Crystal & Space group & System & Theory & Remark & Result \\
\hline
CoIr$_{3}$Ru$_{2}$ & Amm2 & +2% strain applied along the [100] axis & SevenNet-0 (machine-learned potential) & - & strain energy E$_{s}$ 4.118 meV/atom; σ$_{uniaxial}$ (tensile > 0) 4.706 GPa \\
Mo$_{2}$ZnMgO$_{8}$ & P2 & shear strain of +0.75% between the [010] and [001] directions & PET-OMAD-S (machine-learned potential) & - & strain energy E$_{s}$ 0.100 meV/atom; shear stress σ$_{s}$ 0.389 GPa \\
Al$_{5}$Ni$_{4}$Co & P3m1 & -3.6% (0001) biaxial strain & MACE-MPA-0 (machine-learned potential) & - & strain energy E$_{s}$ 27.63 meV/atom; ⟨σ$_{∥}$⟩ (tension positive) -10.38 GPa \\
PtZr$_{3}$S$_{6}$Se$_{2}$ & P3m1 & -1.5% (0001) biaxial strain & r2SCAN+D3(BJ) & - & strain energy E$_{s}$ 5.751 meV/atom; ⟨σ$_{∥}$⟩ (tension positive) -2.687 GPa \\
rhombohedral Ga$_4$AlInN$_6$ & R3, rhombohedral & biaxially strained by -1% in the (11$\bar{2}$0) plane & GFN1-xTB (tight binding) & - & strain energy E$_{s}$ 1.532 meV/atom; ⟨σ$_{∥}$⟩ (tension positive) -1.862 GPa \\
Cr$_{2}$FeS$_{4}$ & Fd-3m & +1% uniaxial deformation along [001], cell otherwise fixed & PET-OMat-S (machine-learned potential) & - & strain energy E$_{s}$ 0.589 meV/atom; σ$_{uniaxial}$ (tensile > 0) 1.087 GPa \\
InPbSb & P63mc & +1.5% biaxial strain in the (0001) plane & r2SCAN & - & strain energy E$_{s}$ 2.767 meV/atom; ⟨σ$_{∥}$⟩ (tension positive) 0.864 GPa \\
LuCu2O4 & I41/a & -1% uniaxial strain along [001] & SevenNet-l3i5 (machine-learned potential) & - & strain energy E$_{s}$ 0.977 meV/atom; σ$_{uniaxial}$ (tensile > 0) -2.927 GPa \\
Li$_{4}$BaSb$_{2}$ & R-3m & shear strain of +6.75% between the [0001] and [11-20] directions & PET-OMat-S+D3(BJ) (machine-learned potential) & - & strain energy E$_{s}$ 5.872 meV/atom; shear stress σ$_{s}$ 1.175 GPa \\
RuAl2 & Fddd & -1% biaxial strain in the (001) plane & r2SCAN & - & strain energy E$_{s}$ 3.440 meV/atom; ⟨σ$_{∥}$⟩ (tension positive) -4.110 GPa \\
SrB$_{2}$S$_{4}$ & R-3 & +1% (0001) biaxial strain & MACE-MPA-0 (machine-learned potential) & - & strain energy E$_{s}$ 1.287 meV/atom; ⟨σ$_{∥}$⟩ (tension positive) 0.880 GPa \\
Ca$_{2}$Sr$_{2}$SiGe & Imma & +1.5% (001) biaxial strain & CHGNet 0.3.0+D3(BJ) (machine-learned potential) & doubtful: it relaxed to a cell whose proportions differ from the given one's by over 8% & strain energy E$_{s}$ 1.805 meV/atom; ⟨σ$_{∥}$⟩ (tension positive) 0.609 GPa \\
CrV3P4 & Pm & +2% biaxial strain in the (001) plane, other dimensions held & r2SCAN & doubtful & strain energy E$_{s}$ 10.70 meV/atom \\
AlGa$_{4}$Sb$_{5}$ & Cm & +1.5% uniaxial deformation along [0001], cell otherwise fixed & PBEsol & doubtful: it relaxed to a cell whose proportions differ from the given one's by over 8% & strain energy E$_{s}$ 1.932 meV/atom; σ$_{uniaxial}$ (tensile > 0) 1.520 GPa \\
α-UNa$_{2}$O$_{4}$ & - & shear strain of +4.5% between the [100] and [010] directions & PBEsol & - & strain energy E$_{s}$ 2.408 meV/atom; shear stress σ$_{s}$ 1.237 GPa \\
PbPdI$_{6}$ & R-3m & -0.75% (0001) biaxial strain & r2SCAN & - & strain energy E$_{s}$ 0.250 meV/atom; ⟨σ$_{∥}$⟩ (tension positive) -0.137 GPa \\